At the AM05 level, Cu at the Zn position in cubic Li4Zn4As3P (P-43m) (1-in-8 replacement) shows a theoretical largest Eg near the Fermi energy of 0.857 eV and a theoretical energy gap between occupied and unoccupied states of 0.000 eV. According to PBE, a neutral Ag vacancy in LiAgTa2O6 (R3) (40-atom cell) has a theoretical largest Eg near the Fermi energy of 2.642 eV and a theoretical energy gap between occupied and unoccupied states of 0.000 eV. At the r2SCAN+D3(BJ) level, trigonal TiPBr (P3m1) shows a theoretical largest Eg near the Fermi energy of 1.398 eV and a theoretical energy gap between occupied and unoccupied states of 1.398 eV. At the LAK level, Sb at the Ge position (next to 3 Ge and 1 Si) in orthorhombic Ge2Si (Pmn21) (1-in-16 replacement) shows a theoretical largest Eg near the Fermi energy of 0.904 eV and a theoretical energy gap between occupied and unoccupied states of 0.000 eV. At the GFN1-xTB (tight binding) level, a neutral Ge-on-Si antisite (site 4 of 5) in monoclinic SnSi5Ge6 (Pm) (periodic cell with 24 atoms) shows a theoretical largest Eg near the Fermi energy of 0.274 eV and a theoretical energy gap between occupied and unoccupied states of 0.274 eV. According to HSE06, trigonal Ge6S3Se2Te (P3m1) has a theoretical largest Eg near the Fermi energy of 0.399 eV and a theoretical energy gap between occupied and unoccupied states of 0.399 eV. According to HSE06@PBE, a neutral S vacancy in tetragonal Ga2S2Te (I41md) (periodic cell with 30 atoms) has a theoretical largest Eg near the Fermi energy of 2.307 eV and a theoretical energy gap between occupied and unoccupied states of 2.307 eV. At the PBEsol level, a neutral O vacancy (site 1 of 4) in Zr3HfO8 (P-4m2) (48-atom cell) shows a theoretical largest Eg near the Fermi energy of 2.874 eV and a theoretical energy gap between occupied and unoccupied states of 1.046 eV.